Calculated properties

amorphous In-Zn-O with In:Zn = 2:1, In atom (neighbours O at 2.09, 2.12, 2.15, 2.21 and 2.28 Å; nearest metal Zn at 3.25 Å; 2.61 Å from the defect) at interstitial H (charge +1; as a hydroxyl; nearest metals In at 2.6 Å, In at 2.6 Å, In at 2.6 Å, In at 2.7 Å and Zn at 2.8 Å) | DFT-r2SCAN (remark: such values missed their lab check, which had only other elements; a learned potential made the glass; includes a lasting rearrangement of the glass) | ¹¹⁵In NQCC (C_Q) 143 MHz | electric-field-gradient (EFG) asymmetry η 0.48
amorphous In-Ga-O with In:Ga = 1:2, In atom (bonded to 5 O; 2.89 Å from the defect) at interstitial H (charge -1; as a hydroxyl; nearest metals Ga at 2.4 Å, Ga at 2.5 Å, Ga at 2.8 Å, In at 2.9 Å and In at 3.2 Å) | DFT-r2SCAN (remark: such values missed their lab check, which had only other elements; a learned potential made the glass; metals trap two of the electrons, and in HSE06 such forms are almost never as stable as charge +1; includes a lasting rearrangement of the glass) | ¹¹⁵In NQCC (C_Q) 152 MHz | electric-field-gradient (EFG) asymmetry η 0.67
amorphous In-Ga-O with In:Ga = 2:1, In atom (bonded to 6 O at 2.03 to 2.54 Å), defect-free, melt-quenched sample 7 | HSE06 on r2SCAN geometries (remark: such values missed their lab check, which had only other elements; a learned potential made the glass) | ¹¹⁵In NQCC (C_Q) -369 MHz